Calculated properties

In4SSeTe4 in Pm; rVV10; D(E) averaged from about 0.2 eV below to about 0.2 eV above E_F: 0.234 states/eV per atom
MgGaP in No. 129; LDA; D(E) averaged from about 0.2 eV below to about 0.2 eV above E_F: 0.371 states/eV per atom; C11: 73.11 GPa; C12: 111.0 GPa; C13: 26.85 GPa; C33: 106.7 GPa; C44: 33.35 GPa
CaCuAg in No. 74; PBEsol; D(E) averaged from about 0.2 eV below to about 0.2 eV above E_F: 0.615 states/eV per atom; Hill-averaged shear modulus G_H: 20.68 GPa; Young's modulus E in the Hill approximation: 56.41 GPa; ħω_p (directional average): 4.794 eV; bulk resistivity × MFP, directional mean: 12.63 10⁻¹⁶ Ω m²; Hill-averaged Poisson ratio: 0.364
TiCu2Si in No. 216; HISS; D(E) averaged from about 0.2 eV below to about 0.2 eV above E_F: 0.446 states/eV per atom; mean Fermi speed: 4.527 10⁵ m/s
WCu3 in Pm-3m, on the lattice of WRu3; N12; D(E) averaged from about 0.2 eV below to about 0.2 eV above E_F: 1.762 states/eV per atom; mean Fermi speed: 1.922 10⁵ m/s; maximum local spin moment: 0.000 μ_B
MgIn8 in No. 139; HSE06 (remark: doubtful); D(E) averaged from about 0.2 eV below to about 0.2 eV above E_F: 0.357 states/eV per atom
L21 MnFe2Ga in Fm-3m; LDA (remark: not the ground state); D(E) averaged from about 0.2 eV below to about 0.2 eV above E_F: 0.553 states/eV per atom; mean Fermi speed: 1.325 10⁵ m/s; spin polarization ratio near the Fermi energy: 77.19 %; maximum local spin moment: 2.126 μ_B
iron dinitride in No. 58; PBEsol+SOC; D(E) averaged from about 0.2 eV below to about 0.2 eV above E_F: 0.786 states/eV per atom; maximum local spin moment: 0.072 μ_B; largest orbital moment magnitude on any atom: 0.003 μ_B
BaIrGe in No. 129, (001) biaxial strain, ε = +1.5%; LDA; D(E) averaged from about 0.2 eV below to about 0.2 eV above E_F: 0.694 states/eV per atom
MoAu in No. 11; r2SCAN (remark: doubtful); D(E) averaged from about 0.2 eV below to about 0.2 eV above E_F: 0.521 states/eV per atom
TiV2Si2C5 in No. 156; HSE06; D(E) averaged from about 0.2 eV below to about 0.2 eV above E_F: 0.290 states/eV per atom
SrPdZnGa2 in I-4m2; r²SCAN+SOC; D(E) averaged from about 0.2 eV below to about 0.2 eV above E_F: 0.451 states/eV per atom
WPdNi4 in F-43m; HISS; D(E) averaged from about 0.2 eV below to about 0.2 eV above E_F: 0.481 states/eV per atom
BaAuSi in No. 187; rSCAN; D(E) averaged from about 0.2 eV below to about 0.2 eV above E_F: 0.732 states/eV per atom; mean Fermi speed: 4.155 10⁵ m/s
SrScAu2Ga2 in No. 164; HSE06; D(E) averaged from about 0.2 eV below to about 0.2 eV above E_F: 0.354 states/eV per atom
LaAu2ZnGe in I-4m2; r2SCAN; D(E) averaged from about 0.2 eV below to about 0.2 eV above E_F: 0.399 states/eV per atom; ħω_p (directional average): 4.725 eV; unscreened plasma energy in the basal plane: 5.131 eV; c-axis Drude plasma frequency: 3.786 eV; bulk resistivity × MFP, directional mean: 15.41 10⁻¹⁶ Ω m²; ρ_0λ within the basal plane: 12.96 10⁻¹⁶ Ω m²